4H-SiC(0001), with one H on each top Si atom, after adsorbing 6.1 HF per nm², reaction HF(g) → HF(surface, split or whole), 0.98 nm² cell
functional: rev-vdW-DF2//r2SCAN+rVV10
remark: r2SCAN+rVV10 missed its lab check on metals; a rebuilt layer, which a real surface needn't reach; on the hexagonally stacked one of this polytype's two terraces
integral reaction energy at this coverage, averaged from zero coverage: -0.84 eV
average reaction energy from 4.1 per nm² to this coverage: -0.69 eV

the gas-phase reaction [Mo(OMe)4]2 → 2 Mo(OMe)4
functional: r2SCAN-D4//PBE0-D3(BJ)
remark: not checked against measurements; a ground state's spin is unsure
dissociation enthalpy at 298 K: 181.1 kJ/mol

gas-phase dissociation SiH3(OiPr) → SiH2(OiPr) + H
functional: B2GP-PLYP-D3(BJ)//ωB97X-D3(BJ)
remark: not checked against measurements
bond dissociation energy (BDE) at 0 K: 3.82 eV

a 5-layer stack of MoS2 in AbA CaC BcB CbC BaB stacking, sites lettered from the bottom, anions in capitals
functional: LDA
remark: not checked against measurements
perpendicular separation of neighbouring atomic planes across the gap between layers 1 and 2 from the bottom: 2.893 angstrom
perpendicular separation of neighbouring atomic planes across the gap between layers 2 and 3 from the bottom: 2.897 angstrom
perpendicular separation of neighbouring atomic planes across the gap between layers 3 and 4 from the bottom: 2.929 angstrom
perpendicular separation of neighbouring atomic planes across the gap between layers 4 and 5 from the bottom: 2.895 angstrom